Computed values

Al₂O₃/In₀.₅Ga₀.₅As(001) stack (As-terminated substrate), As atom (bonded to 1 Ga at 2.48 Å, 1 In at 2.69 Å and 1 Al at 2.73 Å; 2.3 Å from the defect's centre; 0.8 Å into the In0.5Ga0.5As from the interface) at an As dangling bond (backed by one Al, one Ga and one In) with added OH (charge -1; spin moment 1 μB; 0.1 Å into the In0.5Ga0.5As from the interface) in a stack | HSE06 hybrid DFT (remark: one small model of the interface; the alloy is an ordered stand-in; the passivant doesn't stay bonded at the defect; the defect has rebonded away from its first site) | IAO atomic charge of arsenic in the electronic ground state -0.25 e